Formula & Functional & Mean density of states in a window of roughly ±0.2 eV centred on E_F [states/eV per atom] \\
\hline
FeSi-type AlPt & optB86b-vdW & 0.176 \\